Calculated properties

| crystal | symmetry | case | functional | remark | result |
|---|---|---|---|---|---|
| amorphous InGaZnO4 (cooled at 3 K/ps) | - | O atom (bonded to 2 In and 2 Zn; to 3 In and 1 Zn without the defect; 2.64 Å from the defect) at interstitial H (charge +1; as a hydroxyl; nearest metals Ga at 2.4 Å, Zn at 2.5 Å, In at 2.9 Å, Zn at 3.0 Å and Ga at 3.3 Å) | LAK on r2SCAN geometries | such values missed their lab check; a learned potential made the glass | ¹⁷O quadrupolar coupling constant C_Q 2.98 MHz |
| cubic Sc2O3 | Ia-3 | Zr_Sc–Al_Sc center, minimum-energy configuration at every charge state | HSE06 | not checked against measurements | lowest principal value of the force dipole tensor at defect charge q = -1, Fermi level at the top of the valence band (positive when it dilates the crystal) -5.1 eV; middle eigenvalue of the elastic dipole tensor, charge state -1, EF at the valence band maximum (positive for lattice expansion) -2.5 eV; maximum eigenvalue of the elastic dipole tensor Pij for q = -1 and EF = E_VBM (positive = expansive) -0.5 eV |
| a-InGaZnO (In:Ga:Zn = 10:1:1) | - | In atom (bonded to 5 O and 1 H; to 6 O without the defect; 2.30 Å from the defect) at an O vacancy holding one H (charge +1; as H on metal; the missing O was bonded to 3 In and 1 Ga; nearest metals Ga at 1.9 Å, In at 2.3 Å, In at 2.5 Å, In at 2.8 Å and In at 3.5 Å) | r2SCAN | not checked against measurements; a learned potential made the glass; without the cell's charged background, about 0.2 eV higher per unit of positive charge; with the core hole its sign may differ | initial-state chemical shift of the In 1s binding energy from its mean in the defect-free film 0.29 eV; initial-state contribution to the In 1s binding energy shift, referenced to the same atom with no defect present 0.38 eV |
| rutile TiO2 | - | Ni_Ti, charge -2, spin 1, about D2h symmetry, nucleus: O with 3 Ti at 1.94 to 1.97 Å, 4.53 Å from the atom with the most spin, mean of 2 alike | HSE06 | - | Fermi contact hyperfine coupling a_iso of ¹⁷O -0.33 MHz; anisotropic part b of the ¹⁷O hyperfine interaction (A∥ = a_iso + 2b) -0.25 MHz; CQ(¹⁷O) 1.66 MHz; electric field gradient asymmetry parameter 0.67; net spin within the atom's Voronoi cell 0.002 electrons |
| hydroxylated α-Al2O3(0001) (15.3 bridging OH nm⁻²) | - | reaction O-H* + Mg(EtCp)2 → O-Mg(EtCp)* + EtCpH (first ligand exchange), 1.37 nm² surface cell | r2SCAN+rVV10 | - | zero-point energy correction to the activation barrier from the adsorbed state -0.14 eV; ZPE contribution to the barrier height measured from the separated reactants -0.01 eV; ZPE correction to the reaction energy from separated reactants to separated products -0.03 eV |
| a shorted capacitor of wurtzite Al0.67Sc0.33N (0001) between Ti-ended TiN(111) electrodes | - | 8 cation planes thick, ordered alloy with zigzag chains of the rarer cation, rock-salt TiN strained to fit the film, abrupt single-domain model, with 1/3 H added for each outermost cation at its top interface | LDA on r2SCAN+rVV10 geometries | not checked against measurements; the electrode is strained by up to 5.6% | ΦBn(P↑) − ΦBn(P↓), averaged over both interfaces -0.15 eV; ΔE (Pup state minus P_down state) -0.46 J/m^2 |
| reaction 2 NiCp2(g) + 3/2 [AlCl3]2(g) + 13/2 H2(g) → Ni2Al3(s) + 4 CpH(g) + 9 HCl(g) | - | - | optB88-vdW//rev-vdW-DF2 | this method missed its lab check, putting depositions too far uphill | reaction energy (electronic) 6.72 eV; free energy change of the reaction at 200 °C, 1 bar of each gas 4.64 eV; free energy change of the reaction at 300 °C, 1 bar of each gas 4.15 eV; free energy change of the reaction at 400 °C, 1 bar of each gas 3.69 eV |
| α-quartz SiO2 | P3_221 | Zr_Si–N_O center, minimum-energy configuration at every charge state | r2SCAN | the supercell may bias an open shell's anisotropy; depends on the cell's size; not checked against measurements | lowest principal value of the force dipole tensor at defect charge q = +2, Fermi level at the top of the valence band (positive when it dilates the crystal) -18.0 eV; middle eigenvalue of the elastic dipole tensor, charge state +2, EF at the valence band maximum (positive for lattice expansion) 4.4 eV; maximum eigenvalue of the elastic dipole tensor Pij for q = +2 and EF = E_VBM (positive = expansive) 16.1 eV |